DFT results

Task: estimate the DFT-PBE result for a neutral Bi vacancy in Ni3InBi (space group P-6m2) (30-atom cell).
Answer: mean density of states in a window of roughly ±0.4 eV centred on EF 0.883 states/eV per atom

Q: What does DFT-PBE give for the (100) Cu2Sb-type manganese aluminum germanide surface (film 9.6 angstroms in thickness) (remark: doubtful: it includes the strain energy of another functional's geometry)?
A: The surface energy σ is 1.37 J m⁻².

Q: What does DFT-PBE give for the (0001) LiAg2 surface (space group P-3m1, #164) (film 20.6 angstroms in thickness)?
A: The surface energy σ is 0.56 J m⁻².

Task: estimate the DFT-PBE result for Sr2CoMnO5 (space group P4/mmm, #123).
Answer: theoretical band gap 0.00 eV

Q: What does DFT-PBEsol give for the (11-20) CoFe surface (space group P-6m2, #187) (film 6.2 angstroms in thickness) (remark: doubtful)?
A: The work function is 3.84 eV.

Q: What does BLYP give for Mg2CdZnTe2O2 (space group Pm) (remark: doubtful: the gap is so narrow that the bands may be crossed or inverted)?
A: The theoretical band gap is 0.02 eV.

Q: What does PET-MAD-S 1.6 (machine-learned potential) give for a Cu_Ge^0 center in Cu2GeSe3 (copper germanium selenide) (space group Cc, #9) (36-atom simulation cell, with respect to the elemental phases)?
A: The defect formation enthalpy ΔHf is 0.21 eV.

Task: estimate the DFT-PBE result for AlB2-type TiB2 (space group P6/mmm).
Answer: mean density of states in a window of roughly ±0.4 eV centred on EF 0.135 states/eV per atom, intraband plasma frequency ωp (isotropic average) 3.625 eV, Drude plasma frequency for light polarized in the basal plane 3.714 eV, Drude ħω_p (c-axis component) 3.439 eV, direction-averaged resistivity scaling figure of merit (ρ0λ) 22.19 10⁻¹⁶ Ω m² and product of resistivity and electron mean free path in the ab plane 20.42 10⁻¹⁶ Ω m²

Task: estimate the DFT-PBEsol result for the (11-20) CuPt-ordered InGaP2 surface (film 4.1 angstroms in thickness).
Answer: ionisation energy 5.52 eV

Task: estimate the DFT (r2SCAN) result for the (11-20) surface of CSi3 (space group R3m) (8.5 Å film).
Answer: surface energy σ 1.02 J m⁻²

Task: estimate the PW91 result for Sn4Ge3C (space group P-43m).
Answer: average volume per atom 26.3 Å3/atom

Task: estimate the LAK result for a C_N^0 center in Nb2CN (space group R-3m, #166) (28-atom host supercell).
Answer: mean density of states in a window of roughly ±0.4 eV centred on EF 0.312 states/eV per atom

Task: estimate the DFT-PBE result for a Na_Hf center in HfZrCN (space group R3m, #160) (on 1 of 7 sublattice sites).
Answer: mean density of states in a window of roughly ±0.4 eV centred on EF 0.193 states/eV per atom

Q: What does DFT (LDA) give for a 2D sheet of SnZnSe2 (space group R3m, #160) (number of layers: 1) (remark: doubtful)?
A: The ionisation energy is 6.32 eV.

Q: What does r2SCAN+D3(BJ)-ATM give for AlGaI6O18 (space group P3, #143)?
A: The ΔHf is -0.86 eV atom⁻¹.

Task: estimate the DFT-PBEsol result for a (010)-oriented surface of Ta2O5 (tantalum(V) oxide) (space group Pmmn, #59) (film 19.5 angstroms in thickness).
Answer: average nearest-neighbor distance ⟨dNN⟩ 1.930 angstrom, slab thickness between the outermost nuclei 17.52 angstrom and shortest interatomic distance d_min 1.880 angstrom

Q: What does DFT (LDA) give for a sheet of HfSeTe (space group P3m1) (2 layers)?
A: The mean density of states in a window of roughly ±0.2 eV centred on EF is 0.230 states/eV per atom.

Q: What does DFT-PBE give for the (11-20) surface of CrN (space group P-6m2) (6.6 Å film) (remark: doubtful: it includes the strain energy of another functional's geometry)?
A: The surface energy σ is 2.58 J m⁻².

Q: What does r2SCAN+rVV10 give for a V_Mo^0 center (site 1 of 4) in Mo2SeTe3 (space group P3m1, #156) (36-atom simulation cell, with respect to the elemental phases) (remark: doubtful: it includes the strain energy of another functional's geometry)?
A: The defect formation enthalpy ΔHf is 3.83 eV.

Task: estimate the DFT-PBEsol result for a (001) slab of FeB (iron monoboride) (≈7 Å thick, B → Ga substitution at the outermost B sites).
Answer: work function 4.29 eV

Task: estimate the SevenNet-0 (machine-learned potential) result for the (11-20) rhombohedral caesium germanium bromide surface (space group R3m, #160) (film 16.0 angstroms in thickness).
Answer: surface energy σ 0.03 J m⁻²

Q: What does DFT (LDA) give for Pt4S2Se3Te3 (space group P3m1, #156) (remark: doubtful: it includes the strain energy of another functional's geometry)?
A: The ΔHf is -0.35 eV atom⁻¹.

Q: What does DFT (r2SCAN) give for Pb3ZrTiSnO9 (space group Pm, #6)?
A: The ΔHf is -2.32 eV atom⁻¹.

Q: What does r2SCAN+D3(BJ) give for a V_Cd^0 center in CdCl2 (cadmium(II) chloride) (space group R-3m, #166) (48-atom host supercell)?
A: The average outward displacement of the defect's nearest neighbors is 0.001 angstrom and the largest atomic shift in the host crystal is 0.053 angstrom.

Q: What does DFT-PBE give for a V_Be^0 center in BeGeCTe (space group I212121, #24) (+3% biaxial strain in the (010) plane of the ordered structure, 32-atom supercell) (remark: doubtful: the average over energy may be far from the value at the Fermi level itself, and can even change the other way)?
A: The mean density of states in a window of roughly ±0.4 eV centred on EF is 0.236 states/eV per atom.

Task: estimate the RPBE+D3 result for Sn substituting for As in Al4As3P (space group P-43m) (16.7% Sn).
Answer: theoretical HOMO-LUMO energy gap ΔEHL 0.000 eV

Task: estimate the optB88-vdW result for the (010) surface of monoclinic ZrO2 (space group P21/c) (10.5 Å film).
Answer: ionisation energy 3.99 eV

Q: What does DFT-PBEsol give for a 2D sheet of Bi2Se3 (bismuth triselenide)?
A: The ionisation energy is 5.93 eV.

Q: What does DFT-PBEsol give for ScInN2 (space group Pmm2, #25)?
A: The GH is 115.8 GPa, the E_VRH is 289.7 GPa, the Hill-averaged Poisson ratio is 0.251, the polycrystalline longitudinal sound velocity is 7.296 km s⁻¹, the transverse elastic wave velocity in the polycrystal is 4.205 km s⁻¹ and the elastic Debye temperature θD is 608.7 K.

Task: estimate the AM05 result for a C_B center in AlB2-type niobium diboride (space group P6/mmm, #191) (+1.2% equibiaxial strain parallel to (0001), C doping level 25%).
Answer: mean density of states in a window of roughly ±0.4 eV centred on EF 0.401 states/eV per atom

Task: estimate the PET-OMAD-S (machine-learned potential) result for HfZr (space group P-3m1, #164).
Answer: mixing enthalpy (reference states: Zr and Hf, both in space group P6/mmm) -2.241 meV atom⁻¹

Q: What does DFT-PBE give for orthorhombic manganese monophosphide (space group Pnma, #62)?
A: The magnetic moment per atom is 0.70 μB/atom.
When MnP (Pnma) is measured, the saturation moment per atom is 0.645 μB (0 K).